Computed values

At the HSE06 hybrid DFT level, a missing silicon atom next to a phosphorus dopant on a germanium site in zinc-blende SiGe (atomically ordered alloy, global-minimum geometry for each charge state q) (remark: it may have changed its form; a charge isn't stable at this strain; not checked against measurements) shows a thermodynamic transition level +1/0 above the valence band edge for +2% biaxial strain on (001), in the most stable defect orientation of -0.010 eV.